{"formula": "Sr3AsSb", "sg": "Pm-3m, #221", "case": "under an applied pressure of 1 GPa", "xc": "PBEsol+D3(BJ)", "remark": "doubtful: the gap is so narrow that the bands may be inverted", "mh* (harmonic average over directions) [m_e]": 0.073}
{"formula": "PbGeO2", "sg": "Cm, #8", "xc": "rev-vdW-DF2", "mh* (harmonic average over directions) [m_e]": 2.285}
{"formula": "Cs2Pb2Cl3Br3", "sg": "P-4m2", "case": "-1% biaxial strain in the (001) plane", "xc": "PBEsol", "mh* (harmonic average over directions) [m_e]": 0.144, "ΔE vs. the undeformed cell [meV per atom]": 1.605, "direction-averaged in-plane stress σip (positive for tension) [GPa]": -0.635}
{"formula": "PbTi2SnO6", "sg": "P4/mmm, #123", "case": "under an applied pressure of 4.5 GPa", "xc": "TPSS", "mh* (harmonic average over directions) [m_e]": 0.381}
{"formula": "TiO2(B)", "sg": "C2/m", "case": "+1.2% uniaxial strain along [001]", "xc": "PBE", "remark": "doubtful", "mh* (harmonic average over directions) [m_e]": 3.548, "expt.": "unstrained TiO2 (anatase, I41/amd): hole mass = 0.8 m_e (298 K)"}
{"formula": "Pb2ScTaO6", "sg": "P4/mmm, #123", "xc": "PBEsol", "remark": "doubtful", "mh* (harmonic average over directions) [m_e]": 0.471}
{"formula": "InGaO3", "sg": "R32, #155", "xc": "PBE", "remark": "doubtful", "mh* (harmonic average over directions) [m_e]": 2.168}
{"formula": "SrFI", "sg": "P4/nmm", "xc": "WC", "mh* (harmonic average over directions) [m_e]": 0.840}
{"formula": "HgZn5S4Se2", "sg": "Cm, #8", "case": "under biaxial strain of +1.5% in the (001) plane, other dimensions fixed", "xc": "PBE+D3", "mh* (harmonic average over directions) [m_e]": 0.386}
{"formula": "PbBeS2", "sg": "P3m1, #156", "xc": "r²SCAN", "remark": "doubtful", "mh* (harmonic average over directions) [m_e]": 0.603}
{"formula": "orthorhombic GdScO3", "case": "-1.5% axial strain in the [100] direction", "xc": "PBE", "mh* (harmonic average over directions) [m_e]": 1.061, "maximum atom-resolved spin moment [μ_B]": 6.775, "ΔE vs. the undeformed cell [meV per atom]": 2.169, "uniaxial stress (+ tensile, − compressive) [GPa]": -3.458}
{"formula": "wurtzite ZnO", "xc": "GLLB-SC", "mh* (harmonic average over directions) [m_e]": 0.578, "expt.": "hole mass = 0.59 m_e (wurtzite)"}
{"formula": "CdHgZn2S4", "sg": "P3m1, #156", "case": "ordered P3m1 structure with 30% unlike-atom pairs", "xc": "PBE", "mh* (harmonic average over directions) [m_e]": 0.431}
{"formula": "Li2MgSi2O6", "sg": "R-3, #148", "case": "under an applied pressure of 9 GPa", "xc": "PBE", "mh* (harmonic average over directions) [m_e]": 2.063}
{"formula": "KBiTi2O6", "sg": "Pmm2, #25", "xc": "PBEsol+U", "remark": "doubtful", "mh* (harmonic average over directions) [m_e]": 1.512}
{"formula": "SrTiO3", "sg": "Amm2, #38", "xc": "GLLB-SC", "remark": "doubtful", "mh* (harmonic average over directions) [m_e]": 1.033}
{"formula": "LaCuSTe", "sg": "P21/c", "case": "+1.5% biaxial strain in the (010) plane", "xc": "r²SCAN", "mh* (harmonic average over directions) [m_e]": 0.515, "ΔE vs. the undeformed cell [meV per atom]": 3.368, "direction-averaged in-plane stress σip (positive for tension) [GPa]": 1.565}
{"formula": "Cd7S6Se", "sg": "R3m", "case": "-1.5% biaxial strain in the (0001) plane, other dimensions held", "xc": "PW91", "mh* (harmonic average over directions) [m_e]": 0.389, "ΔE vs. the undeformed cell [meV per atom]": 4.670, "direction-averaged in-plane stress σip (positive for tension) [GPa]": -1.951}
{"formula": "Rb2MoO4", "sg": "Fd-3m, #227", "xc": "LDA", "mh* (harmonic average over directions) [m_e]": 2.619}
{"formula": "CaZn2N2", "sg": "P-3m1, #164", "case": "keeping the SrZn2N2 lattice", "xc": "r²SCAN", "mh* (harmonic average over directions) [m_e]": 0.246}
{"formula": "Ba2TiSnO6", "sg": "Amm2", "xc": "GLLB-SC", "remark": "doubtful", "mh* (harmonic average over directions) [m_e]": 1.468}
{"formula": "CsLi3S2", "sg": "P-3m1", "case": "+2% biaxial strain in the (0001) plane", "xc": "PBE", "mh* (harmonic average over directions) [m_e]": 2.959}
{"formula": "MgZn3S4", "sg": "Pmm2, #25", "xc": "PBE", "mh* (harmonic average over directions) [m_e]": 0.437}
{"formula": "MgSiO3", "sg": "Imm2", "xc": "r²SCAN", "remark": "doubtful", "mh* (harmonic average over directions) [m_e]": 1.349}